{"compound": "CrO3", "space_group": "Ama2, no. 40", "measured": "density 2.8 g/cm³, cohesive energy 1733.6 kJ/mol (298.15 K, atomisation enthalpy at 298 K)", "method": "r2SCAN+rVV10", "density [g/cm³]": 3.02, "cohesive energy [eV/atom]": 4.73}